formula; symmetry; system; method; result
SiSe2; I-42d; As on Se's site; the study of a defect in HSE06 (with r2SCAN+rVV10's lattice and size correction); "donor level below the CBM (HSE06) 3.01 eV; HSE06 defect acceptor level above the VBM 1.67 eV; HSE06 trap depth of the deepest defect level, relative to the nearest band edge 1.67 eV"
inverse spinel Ga2MgO4; Imma; H interstitial defect (H_i); the study of a defect in HSE06 (with r2SCAN's lattice and size correction); "donor level below the CBM (HSE06) 0.30 eV; HSE06 defect acceptor level above the VBM 4.25 eV; HSE06 trap depth of the deepest defect level, relative to the nearest band edge 0.30 eV; H⁺ interstitial formation energy at the valence band edge with respect to gas-phase H2 (HSE06 hybrid functional) -1.74 eV"
monoclinic VLaO4; -; H interstitial defect (H_i); the study of a defect in HSE06 (with r2SCAN's lattice and size correction); "donor level below the CBM (HSE06) 1.79 eV; HSE06 trap depth of the deepest defect level, relative to the nearest band edge 1.79 eV; H⁺ interstitial formation energy at the valence band edge with respect to gas-phase H2 (HSE06 hybrid functional) -2.55 eV"
LaInN2; Pna21; Mg on In's site; the study of a defect in HSE06 (with r2SCAN's lattice and size correction); "donor level below the CBM (HSE06) 1.50 eV; HSE06 defect acceptor level above the VBM 0.81 eV; HSE06 trap depth of the deepest defect level, relative to the nearest band edge 0.81 eV"
Al3AsP2; Cmc2_1; H interstitial defect (H_i); the study of a defect in HSE06 (with r2SCAN+rVV10's lattice and size correction); "donor level below the CBM (HSE06) 1.39 eV; HSE06 defect acceptor level above the VBM 1.18 eV; HSE06 trap depth of the deepest defect level, relative to the nearest band edge 1.18 eV; H⁺ interstitial formation energy at the valence band edge with respect to gas-phase H2 (HSE06 hybrid functional) 1.00 eV"
bismuth niobium oxide BiNbO4; P2/c; Zr substitutional on Nb (Zr_Nb); the study of a defect in HSE06 (with r2SCAN's lattice and size correction); "donor level below the CBM (HSE06) 3.28 eV; HSE06 defect acceptor level above the VBM 0.07 eV; HSE06 trap depth of the deepest defect level, relative to the nearest band edge 0.07 eV"
rock-salt SrO; -; N substitutional on O (N_O); the study of a defect in HSE06 (with r2SCAN's lattice and size correction); "donor level below the CBM (HSE06) 3.62 eV; HSE06 defect acceptor level above the VBM 2.56 eV; HSE06 trap depth of the deepest defect level, relative to the nearest band edge 2.23 eV"
tetragonal scheelite VBiO4; -; Si substitutional on vanadium (Si_V); the study of a defect in HSE06 (with r2SCAN's lattice and size correction); "donor level below the CBM (HSE06) 2.69 eV; HSE06 defect acceptor level above the VBM 0.74 eV; HSE06 trap depth of the deepest defect level, relative to the nearest band edge 0.74 eV"
CdAg2SiS4; I-4; vacancy on the S sublattice (V_S); the study of a defect in HSE06 (with r2SCAN+rVV10's lattice and size correction); "donor level below the CBM (HSE06) 1.86 eV; HSE06 defect acceptor level above the VBM 2.09 eV; distance of the deepest anion-vacancy transition level from the closest band edge in HSE06 0.59 eV"
Se48S7; C2; H interstitial defect (H_i); the study of a defect in HSE06 (with r2SCAN+rVV10's lattice and size correction); "donor level below the CBM (HSE06) 1.26 eV; HSE06 defect acceptor level above the VBM 0.98 eV; HSE06 trap depth of the deepest defect level, relative to the nearest band edge 0.75 eV; H⁺ interstitial formation energy at the valence band edge with respect to gas-phase H2 (HSE06 hybrid functional) 0.90 eV"